When a surface Cu atom (bonded to 8 Cu, and to 2 Si of the adsorbate; 0.1 Å above the adsorbate-free surface's top heavy atom) beside reacted Si2H6 (split into 2 × SiH3 (on Cu)) on clean (100) surface of copper (adsorbed at an areal density of 0.99/nm²) is calculated with r2SCAN ΔSCF on r2SCAN+rVV10 geometries (remark: its lab check passed, but had no case like this; other products may be lower), the Cu 2p3/2 BE (vs. EF, one-point calibration to experiment) is 933.20 eV, the Cu 2p3/2 core-level shift with respect to the substrate line is 0.40 eV, the Cu 2p3/2 XPS shift due to initial-state effects, measured from the substrate's own peak is 0.43 eV and the core-hole screening contribution to the Cu 2p3/2 BE shift relative to the substrate signal is -0.03 eV. We ran ωB97M-V/C-PCM//B3LYP-D4 on the aqueous Si(OH)F₂-OSiH₃ + H₃PO₄ + H₃O⁺ reaction (Si–O cleavage, SiO₂ cluster model) (microsolvated by 3 additional H2O, c(preassociated etchant) = 1 mol/L, associative path) (remark: this method missed its lab check) and found that its Gibbs free energy change from the separated reactants to the product complex at 25 °C is 51.9 kJ mol⁻¹. We ran G0W0@ωB97X-D3(BJ)//ωB97X-D3(BJ) on gaseous Zr(NMe2) (name: (dimethylamido)zirconium) (remark: not checked against measurements; a ground state's spin is unsure) and found that its ionisation energy of occupied level 7, counted from the highest, degenerate levels grouped is 14.2 eV, its ionisation energy of occupied level 8, counted from the highest, degenerate levels grouped is 15.5 eV, its ionisation energy of occupied level 9, counted from the highest, degenerate levels grouped is 15.8 eV, its ionisation energy of occupied level 10, counted from the highest, degenerate levels grouped is 16.0 eV, its ionisation energy of occupied level 11, counted from the highest, degenerate levels grouped is 20.2 eV and its ionisation energy of occupied level 12, counted from the highest, degenerate levels grouped is 23.2 eV. We ran PBEsol ΔSCF on r2SCAN+rVV10 geometries on a Mo atom (in ClMoO2; bonded to 2 O and Cl, and to O and W of the surface) of the adsorbed product of the step MoO2Cl2 → MoO2Cl* + Cl* on (110) surface of tungsten with a 2×1 superstructure of oxygen in threefold hollows at half-monolayer coverage (adsorbed at an areal density of 0.88/nm²) (remark: not checked against measurements; the product may have lower forms; less sure for a transition metal in a compound) and found that its EB(Mo 3d5/2) + Φ(adsorbate-free surface) − EB(Mo 3d5/2, Mo bonded to 2 O and 2 Cl in MoO₂Cl₂ gas) is -4.67 eV. When the gas-phase oxidative addition of SiH₂Cl₂ to Rh(CH₂CHCH₂)(CO) to form Rh(CH₂CHCH₂)(SiH₂Cl)Cl(CO) is calculated with PBE0-D3(BJ)//ωB97X-D3(BJ) (remark: the same calculation in ωB97M-V missed its lab check on activation energies; part of the path wasn't followed, so the barrier may be higher; a lower saddle may exist), the singlet TS enthalpy relative to isolated reactants (T = 298 K) is -63.0 kJ mol⁻¹. When fluorine substituting for oxygen in amorphous indium gallium oxide with In:Ga = 1:2 (O site originally coordinated by Ga (1.84 Å) and two In (2.11 and 2.19 Å)) is calculated with DD-PBE0 (remark: a learned potential made the glass; not checked against measurements; one site in one model), the Fermi level, counted upwards from the conduction band minimum, at which the ion takes two electrons and parts into a neutral O vacancy and a distant ion (charge +1) is -0.12 eV. When substitutional Si on the N site in wurtzite gallium nitride [P6₃mc] (charge state q = 0, spin S = 1/2) is calculated with r²SCAN, the off-center displacement of Si is 0.05 Å. We ran optB88-vdW//rev-vdW-DF2 on the reaction RuCl2(CO)3* → RuCl2(CO)2* + CO* on Ru/Si-terminated CsCl-type RuSi(110) precovered with 6.2 CH3 per nm² (0.97 nm² cell) (remark: the same calculation in rev-vdW-DF2 missed its lab check on clean surfaces' barriers; the surface itself rearranges; the layer rearranges into a higher form than its reference, and a lower one may exist; an adsorbed state may be short-lived) and found that its energy barrier for the surface reaction from the adsorbed initial state is 0.60 eV. When the gas-phase ion-pair formation e⁻ + RhCp(CO)(thf) → RhCp(CO)⁻ + THF⁺ + e⁻ (thf: tetrahydrofuran) is calculated with ωB97M-V//ωB97X-D3(BJ) (remark: not checked against measurements), the thermodynamic threshold (T = 0 K) is 8.76 eV. We ran PBEsol on a complex of substitutional Ca on the Y site and a missing Y atom in cubic yttrium oxide [Ia3̄] (in the energetically most favorable arrangement on its migration route) (remark: the pair may not be bound; a rival form or path lies close; not checked against measurements) and found that its lowest eigenvalue of the elastic dipole tensor in charge state -4, with the Fermi level at the VBM (positive for lattice expansion) is 13.5 eV, its intermediate principal component of the defect elastic dipole in charge state -4, Fermi energy at the valence-band maximum, positive for a defect that expands the host is 13.7 eV and its highest principal component of the elastic dipole tensor, P_max (charge state -4, Fermi level at the valence band maximum, positive for expansion of the host) is 24.0 eV. When a Ga atom (neighbours O at 1.89, 1.91, 1.93 and 2.09 Å; H at 1.62 Å; nearest metal Ga at 3.08 Å; 1.62 Å from the defect) at interstitial H (charge -1; as H on metal; nearest metals Ga at 1.6 Å, Ga at 2.3 Å, Ga at 2.8 Å, Ga at 2.9 Å and Zn at 3.0 Å) in a-GaZnO (Ga:Zn = 5:1) is calculated with HSE06 ΔSCF on r2SCAN geometries (remark: not checked against measurements; a learned potential made the glass; usually not the lowest form at this charge; without the cell's charged background, about 0.2 eV higher per unit of positive charge), the Ga 2p core-level binding energy shift relative to the Ga average in the defect-free film is -0.43 eV. When N on O's site in monoclinic ZrO2 [P21/c] (on the O site with 3 Zr neighbours at a mean 2.09 Å, net spin 1 μB at charge 0 and 0 μB at charge -1, in a metastable form at charge -1) is calculated with HISS (remark: one charge is never the lowest (negative U); such values missed their lab check), the emission linewidth at 0 K for electron capture by the 0 charge state is 0.58 eV. We ran rev-vdW-DF2//r2SCAN+rVV10 on the reaction O-GaEt2* + O3 → O-GaEt(CH2CH2-OOOH)* (oxidant's insertion; following O-H* + GaEt3 → O-GaEt2* + C2H6; the grafted Ga is bonded to one O and one OH of the surface) on hydroxyl-covered β-Ga₂O₃(010) surface bearing 5.8 terminal and 5.8 bridging OH groups nm⁻² (1.37 nm² simulation cell) (remark: not checked against measurements; a higher saddle may lie on the way; a lower path may exist; one determinant describes ozone poorly) and found that its transition-state energy relative to the separated reactants is -0.13 eV and its barrier for the reverse reaction is 1.79 eV. We ran r2SCAN+rVV10 on the reaction Si-O + HCl → Si-Cl + H-O of one molecule with one Si-O bond in amorphous HfSiO4 (at one 1.65 Å bond picked as typical, with the attacked Si bonded to 4 O, and the leaving O to 1 Si and 2 Hf at angles of 95° and 127° to the bond) (remark: this method missed its lab check on reaction energies; a learned potential made the glass; other bonds change too; the search is unsure in glasses with a metal; the molecule splits at another bond first) and found that its reaction energy ΔE referenced to the isolated molecule and the bare glass, negative if favorable is 1.06 eV. When C hopping between interstitial positions in tantalum (Ta) [P4₂/mnm] (fast-diffusion direction, almost isotropic) is calculated with r2SCAN+rVV10 + harmonic transition-state theory on rescaled r2SCAN geometries and vibrations (remark: the same calculation in r2SCAN missed its lab check on diffusivities), the log10 diffusivity (m²/s, T = 100 °C) is -20.1, the log10 diffusivity (m²/s, T = 400 °C) is -13.7, the log10 diffusivity (m²/s, T = 800 °C) is -10.8, the apparent activation energy of the diffusion coefficient at 400 °C is 1.05 eV and the log10 of the diffusion pre-exponential factor D0 (m²/s) at 400 °C is -5.8. We ran r2SCAN molecular dynamics on a recoiling Si atom in Si2N2O (sinoite structure, axes c < b < a, bonded to 3 N and 1 O, 200-atom cell at 0 K, kicked about 3° off the line of one of its bonds, towards that neighbour, 3° from pointing at a bonded neighbour, 97° from the c axis, on a line that passes 0.1 Å from the O atom 1.6 Å ahead, one trajectory after a recoil of 32.6 eV) and found that its time at which the potential energy reaches its maximum is 62.4 fs, its distance between the recoiling atom and its original site at the time of maximum PE is 0.07 Å, its d_min(N–N) reached in the cell is 2.50 Å, its d_min(N–O) reached in the cell is 1.32 Å, its d_min(N–Si) reached in the cell is 1.46 Å and its d_min(O–O) reached in the cell is 2.22 Å. When a complex of a substitutional Be impurity and a substitutional Mg impurity in cubic diamond (carbon) (charge 0, spin 1, about C3v symmetry, nucleus: C with 4 C at 1.51 to 1.55 Å, 1.51 Å from the atom with the most spin, mean of 6 alike) is calculated with r2SCAN on HSE06 geometries, the net spin within the atom's Voronoi cell is 0.010 electrons. We ran rev-vdW-DF2 on the decomposition of surface-bound Ir(CH₂CHCH₂)(CO)₃ to surface-bound Ir(CH₂CCH₂)(CO)₃ and H on Ir(111) with 7.4 coadsorbed O atoms per nm² (periodic surface cell of 1.61 square nanometres) (remark: this method missed its lab check on clean surfaces' barriers; a ligand is bound by another atom than usual; an adsorbed state may be short-lived; the barrier may be far too high, as the path may not begin at the reactant's lowest pose) and found that its energy barrier for the surface reaction from the adsorbed initial state is 0.81 eV. We ran rev-vdW-DF2 on an ordered monolayer of C6H6O (R-OH → RO* + H*, R = phenyl, H* on a surface anion) on bare (110) surface of RuO₂ (grafting density 2.55 molecules/nm², 1 per simulation cell) (remark: r2SCAN+rVV10's magnetism here may be an artefact; without spin, though the layer may be magnetic) and found that its number of adsorbate–surface bonds averaged over the molecules is 2 per molecule, its length of the bond between the molecule's oxygen atom and the surface ruthenium atom is 2.05 Å and its length of the bond between the molecule's carbon atom and the surface ruthenium atom is 2.49 Å. We ran HISS on Ru on In's site in zinc-blende InP [F-43m] (net spin 0 μB at charge +1 and 1 μB at charge 0) (remark: this method missed its lab check) and found that its transition level ε(+/0) measured from the VBM is 0.86 eV and its transition level ε(+/0) measured down from the CBM is 0.87 eV. When the aqueous cleavage of the Ge-Ge bond of GeH3-GeH3 (a cluster model of germanium) by HF2⁻ with NH4⁺ (direct mechanism with no adduct intermediate, 3 additional explicit waters, preformed etchant complex at 1 mol/L) is calculated with ωB97M-V/SMD//B3LYP-D4 (remark: this method missed its lab check; ωB97M-V's barriers for Ge and SiGe are far above those from measured etch rates), the largest free energy barrier at 25 °C measured from the reactants or any preceding minimum is 145.9 kJ mol⁻¹ and the log10 of the per-bond transition state theory rate in s⁻¹ at 25 °C with 1 M preformed etchant complex is -12.8. We ran PBEsol on MoSi₂ (C11b structure) with Mo replaced by Ru at the (112)[11̄0] STGB (boundary loaded with 1.22 solute atoms per nm²) (remark: not checked against measurements) and found that its segregation energy relative to the equivalent site in bulk MoSi₂ (negative if bound), most stable site is -0.30 eV. We ran B3LYP-D4/C-PCM on the first intermediate in the aqueous cleavage of the Ge-H bond of GeH3-H by OH⁻ with N(CH3)4⁺ (3 further explicit waters, etchant at 1 mol/L, its parts already together, associative path; at this point: adduct) and found that its d(Ge–H) for the bond to the leaving group is 1.656 Å, its length of the new Ge-O bond is 2.210 Å and its ∠(new ligand–central atom–leaving group) is 177 °. We ran r²SCAN on a complex of substitutional F on the O site and a missing O atom in alpha-tin monoxide [P4/nmm] (charge +1, atom: F with 4 Sn at 2.30 to 2.44 Å and 3 O at 2.57 to 2.62 Å, part of the defect) and found that its F Bader charge q (ground state) is -0.84 e.